HfMn8Al3 (P3m1, trigonal) by optPBE-vdW -> density of states within about 0.4 eV of the Fermi level 1.268 states/eV per atom, spin polarisation near the Fermi level 8.42 %, largest spin moment on one atom 1.648 μB
U2PN2(10-11) surface (P-3m1, trigonal), 11.6 Å thin film by DFT-LDA -> net moment 0.31 μB/atom
TiNi7 (Fm-3m, cubic), Hf_Ti, substituted fraction x = 1/4 by DFT (PBEsol) -> density of states within about 0.4 eV of the Fermi level 1.339 states/eV per atom, spin polarisation near the Fermi level -22.84 %, net spin moment of the cell 6.491 μB, largest spin moment on one atom 0.416 μB
YPd5Sn (P4/mmm), neutral Pd-on-Sn antisite, 28-atom cell, from the pure elements by DFT (PBEsol) -> defect formation energy 3.18 eV
silver tetrathioarsenate(100) surface (Pmn21, orthorhombic), 15.5 Å thin film by DFT (PBEsol) -> electron affinity 4.83 eV
ZrAg5 (P4/mmm, tetragonal), Mg_Ag (site 3 of 3), substituted fraction x = 1/20 by DFT (PBEsol) -> density of states within about 0.4 eV of the Fermi level 0.490 states/eV per atom
Ti6Al3C2N (P6322) by DFT (PBEsol) -> density of states within about 0.4 eV of the Fermi level 0.401 states/eV per atom, energy of mixing from Ti2AlN and Ti2AlC in the P63/mmc structure -11.77 meV/atom
SrMg2V2O8 (R3m) by PBEsol+U -> mean electron mass 3.01 m_e
Sc3Zr2Co2, (001)-cut slab, film thickness ~15 Å, plane indexed on the ordered lattice, Lu replacing the outermost Sc atoms by LDA+SOC -> density of states within about 0.2 eV of the Fermi level 1.284 states/eV per atom
wurtzite boron nitride, As_B, substituted fraction x = 1/36 by r2SCAN meta-GGA -> substitution energy 12.61 eV
FeIr4Co3 (C2/m, monoclinic) by r2SCAN+rVV10 -> density of states within about 0.4 eV of the Fermi level 1.161 states/eV per atom, spin polarisation near the Fermi level -9.12 %, largest spin moment on one atom 3.181 μB
SrPb3Te4 (Cmmm, orthorhombic), Ag_Sr, substituted fraction x = 1/4 by r2SCAN meta-GGA -> lattice constant a 9.251 Å, lattice constant b 13.09 Å, lattice constant c 4.608 Å, mean distance from the doped site to its 6 nearest neighbours 3.145 Å, change in volume per atom -2.423 %
Y3Ag2Al7 (C2/m, monoclinic), Ga_Al (6-fold site), substituted fraction x = 1/21 by r2SCAN+SOC (remark: doubtful: it includes the strain energy of another functional's geometry) -> substitution energy -0.05 eV
ScZr2N3 (P-3m1, trigonal) by DFT (PBEsol) -> volume 11.6 Å³/atom
L12 TiRh3, Mn_Ti, substituted fraction x = 1/8 by HSE06 hybrid DFT -> density of states within about 0.4 eV of the Fermi level 0.602 states/eV per atom, spin polarisation near the Fermi level 3.91 %, net spin moment of the cell 3.311 μB, largest spin moment on one atom 4.302 μB
MoIr6Ga (P4/mmm) by HSE06 hybrid DFT -> elastic constant C33 576.9 GPa, elastic constant C44 259.2 GPa, highest zone-centre vibration of the computed cell 210.7 cm⁻¹, Poisson's ratio (Hill average) 0.261, longitudinal speed of sound in a polycrystal 5.579 km/s, transverse speed of sound in a polycrystal 3.175 km/s
Ba2Bi2S5(110) surface (C2/m, monoclinic), 9.7 Å thin film by DFT (PBEsol) -> ionization energy 3.88 eV
Mn2V3O8 (C2/m) by DFT (PBEsol) -> spin polarisation near the Fermi level 39.92 %, largest spin moment on one atom 3.853 μB
Ti3Se (Pm-3n, cubic) by MS2 -> density of states within about 0.4 eV of the Fermi level 1.262 states/eV per atom
Hf3RhCo2Al3(10-10) surface (P-62m, hexagonal), 5.9 Å thin film by HSE06 hybrid DFT (remark: doubtful) -> density of states within about 0.2 eV of the Fermi level 0.574 states/eV per atom
Ca3Ag4Al7 (P-1, triclinic), neutral Ag_Al (6-fold site), vs. pure elements, 28 atoms/cell by DFT (PBEsol) -> defect formation energy 0.05 eV
chalcopyrite MgSiP2 (I-42d) by HSE06 hybrid DFT -> calculated widest gap near the Fermi level 2.003 eV, calculated gap between filled and empty levels 2.003 eV; vs experiment: band gap = 2.03 eV (chalcopyrite)
Mn3Al (Pm-3m, cubic) by PBEsol+DMFT -> largest lasting moment of a d shell in the paramagnet 1.866 μB, largest instantaneous moment of a d shell 2.596 μB
BaRh2Zn (R3m) by r2SCAN meta-GGA -> energy of formation -0.32 eV/atom
Ca2PtO4 (Cmmm, orthorhombic), neutral Vac_O (4-fold site), supercell of 28 atoms by GW (G0W0@r2SCAN) (remark: doubtful) -> calculated widest gap near the Fermi level 2.129 eV
fergusonite gadolinium orthoniobate, Au_Nb, substituted fraction x = 1/4 by DFT (PBEsol) -> net spin moment of the cell 28 μB, largest spin moment on one atom 6.855 μB
RuCo6 (R-3m, rhombohedral) by r2SCAN meta-GGA (remark: doubtful) -> elastic constant C44 94.21 GPa, Poisson's ratio (Hill average) 0.284
Mg3WO6(010) surface (P21/c, monoclinic), 10.6 Å thin film by DFT (PBEsol) -> electron affinity 3.09 eV
Y2SbTe (P4/mmm) by DFT-LDA -> density of states within about 0.2 eV of the Fermi level 0.395 states/eV per atom, mean Fermi velocity 6.863 10⁵ m/s
Ga3AlP4 (I212121), neutral P vacancy (next to 4 Ga), 32-atom cell by MS1 -> calculated gap between filled and empty levels 0.000 eV
IrBiSb (P21/c, monoclinic) by BLYP (remark: doubtful: it includes the strain energy of another functional's geometry) -> energy of formation -0.12 eV/atom
skutterudite YRu4P12, Cl_P, substituted fraction x = 1/24 by r2SCAN meta-GGA -> lattice constant a 8.093 Å, mean distance from the doped site to its 4 nearest neighbours 2.551 Å, change in volume per atom 1.555 %